formula & space group & case & method & remark & result \\
\hline
RhPd3 & Pmmn, No. 59 & - & HSEsol & - & density of states within about 0.2 eV of the Fermi level 0.502 states/eV per atom; spin polarisation near the Fermi level -69.79 %; largest spin moment on one atom 1.663 μB \\
Mg2ZnAl & P63/mmc, No. 194 & - & AM05 & - & density of states within about 0.2 eV of the Fermi level 0.332 states/eV per atom \\
Fe4IrMnSi2 & P-4m2, No. 115 & - & hybrid DFT (HSE06) & - & density of states within about 0.2 eV of the Fermi level 0.278 states/eV per atom; spin polarisation near the Fermi level 2.91 %; largest spin moment on one atom 3.055 μB \\
L12 PdCu3 & - & -3% uniaxial strain along [111], other dimensions held & DFT (PBEsol) & - & density of states within about 0.2 eV of the Fermi level 0.347 states/eV per atom; mean Fermi velocity 7.175 10⁵ m/s; energy relative to the unstrained cell 11.23 meV/atom; uniaxial stress, positive in tension -9.946 GPa \\
Ru3Ni2Cu & P4mm, No. 99 & on the lattice of Co3Ni2Cu & vdW-DF-C09 & - & density of states within about 0.2 eV of the Fermi level 1.021 states/eV per atom \\
Ru3Ge4 & R-3m & - & DFT (r2SCAN) & doubtful: the average over energy may be far from the value at the Fermi level itself, and can even change the other way & density of states within about 0.2 eV of the Fermi level 0.483 states/eV per atom \\
HfNiSi3 & P2/m, No. 10 & +0.8% biaxial strain in the (100) plane & DFT (r2SCAN) & - & density of states within about 0.2 eV of the Fermi level 0.176 states/eV per atom; energy relative to the unstrained cell 1.961 meV/atom; mean in-plane stress, positive in tension 2.719 GPa \\
Nb3Cu2Al4 & C2/m, No. 12 & - & GAM & - & density of states within about 0.2 eV of the Fermi level 0.539 states/eV per atom \\
RbLaAs & Imm2 & - & DFT (LDA) & - & density of states within about 0.2 eV of the Fermi level 0.720 states/eV per atom \\
In3BN2P2 & P3m1 & -3.6% biaxial strain in the (0001) plane & hybrid DFT (HSE06) & - & density of states within about 0.2 eV of the Fermi level 0.080 states/eV per atom \\
NiAs-type AlAs & P63/mmc & -1% uniaxial strain along [0001] & DFT (PBEsol) & - & density of states within about 0.2 eV of the Fermi level 0.189 states/eV per atom; mean Fermi velocity 7.061 10⁵ m/s; energy relative to the unstrained cell 0.452 meV/atom; uniaxial stress, positive in tension -0.859 GPa \\
PbHgSe2 & P4/mmm, No. 123 & - & optB88-vdW & - & density of states within about 0.2 eV of the Fermi level 0.292 states/eV per atom \\